First-principles data

crystal & space group & system & method & remark & result \\
\hline
rutile titania & - & substitutional Pt impurity at the Ti site (Pt_Ti), charge -2, atom: Ti with 6 O at 1.89 to 2.00 Å, 3.6 Å from the defect & r²SCAN ΔSCF & such values missed their lab check, which had only other elements; the ground state's spin is unsure & initial-state component of the titanium 2p XPS chemical shift, referenced to the defect-free host -0.56 eV \\
monoclinic HfO2 & P21/c & S on O's site next to Ti on Hf's site, charge +2, on the O site with 3 Hf at 2.04 to 2.14 Å, atom: Ti with 6 O at 1.94 to 2.19 Å and 1 S at 2.33 Å, part of the defect & r²SCAN ΔSCF & such values missed their lab check, which had only other elements & initial-state term of ΔEB(Ti 2p) (reference: Ti on the Hf site, defect charge 0) 0.09 eV \\